[PET-OMat-S (machine-learned potential)] monoclinic NiCo₇Ta₄ (C2/m): lowest optical phonon at the zone centre (negative if imaginary) = -29.18 cm⁻¹